crystal & system & method & remark & infrared band strength per cell for out-of-plane polarisation [km/mol] \\
\hline
amorphous SiO2 with 4.1 OH per nm² & band of the bend of OH bonded to Si (mixed with the Si-O stretch of OH bonded to Si; motion of the slab's own bonds; the 3rd highest in wavenumber of 3 such; 2 modes per cell) at the reacting site before the step O-H* + SiMe3(OMe) → O-SiMe2(OMe)* + CH4, 1.5 nm² cell & rev-vdW-DF2 & not checked against measurements; one small patch, and a learned potential made the glass & 86 \\
otherwise H-passivated Si(001)-(2×1) surface & band of the Si-Cl stretch of Cl bonded to Si (one mode per cell) at the reacting site after the step SiH2Cl2(g) → SiH2Cl* + Cl* (at neighbouring atoms of two dimers in one row (bare Ge and bare Ge)), A_cell = 2.4 nm² & r2SCAN+rVV10 & not checked against measurements; the product may have lower forms & 21 \\